Calculations on Si3As2P (space group No. 38) with DFT-r2SCAN yield a density ρ of 2.92 g cm⁻³ and an atomization energy per atom of 3.98 eV/atom.